Simulation summary

When Zn2BiSbO6 (space group R-3) is calculated with DFT (PBEsol), the directionally averaged hole effective mass (harmonic mean) is 1.296 m0 and the median optical excitation energy is 6.275 eV.

We ran r2SCAN+D3(BJ) on C8H8OSe2 (space group P-1) (1 GPa) and found that its directionally averaged hole effective mass (harmonic mean) is 2.122 m0.

We ran r2SCAN meta-GGA on SrS3 (space group Aea2) (+1.2% biaxial strain parallel to (001)) and found that its directionally averaged hole effective mass (harmonic mean) is 0.744 m0, its total energy per atom referenced to zero strain is 1.190 meV per atom and its half-trace of the in-plane stress tensor (compression negative) is 0.708 GPa.

When In3Al2P3As2 (space group R3m) (2 GPa) is calculated with r2SCAN meta-GGA, the directionally averaged hole effective mass (harmonic mean) is 0.241 m0.

We ran r2SCAN meta-GGA on HfZrMo4O16 (space group C2) (-0.5% biaxial strain parallel to (001)) (remark: doubtful) and found that its directionally averaged hole effective mass (harmonic mean) is 2.049 m0.

We ran DFT (PBEsol) on SiGe (space group P-6m2) (+1.5% biaxial strain parallel to (10-10)) (remark: doubtful: the gap is so narrow that the bands may be inverted) and found that its directionally averaged hole effective mass (harmonic mean) is 0.150 m0.

When C (space group C2/m) (-1% uniaxial strain parallel to [100]) is calculated with DFT (PBEsol), the directionally averaged hole effective mass (harmonic mean) is 0.521 m0, the total energy per atom referenced to zero strain is 2.271 meV per atom and the longitudinal stress in uniaxial tension (+) or compression (−) is -11.77 GPa. Measurements on unstrained C (diamond, Fd-3m) find a hole mass of 0.75 m_e (Hall effective mass).

When Si2GeC3 (space group Cm) (+0.8% biaxial strain parallel to (100)) is calculated with GFN1-xTB (tight binding), the directionally averaged hole effective mass (harmonic mean) is 0.872 m0.

When C2H6Zn (space group P2_1/c) (2 GPa) is calculated with DFT-LDA (remark: doubtful), the directionally averaged hole effective mass (harmonic mean) is 1.676 m0.

We ran HSE06 hybrid DFT on KVCl6 (space group F-43m) (+2% axial strain along [111] at fixed cross-section) (remark: doubtful) and found that its directionally averaged hole effective mass (harmonic mean) is 1.964 m0.

We ran DFT (PBEsol) on Zn2PtO4 (space group Cmmm) (remark: doubtful) and found that its directionally averaged hole effective mass (harmonic mean) is 1.012 m0.

We ran r2SCAN meta-GGA on Ag2ZnGeSSe3 (space group Cm) and found that its directionally averaged hole effective mass (harmonic mean) is 0.192 m0.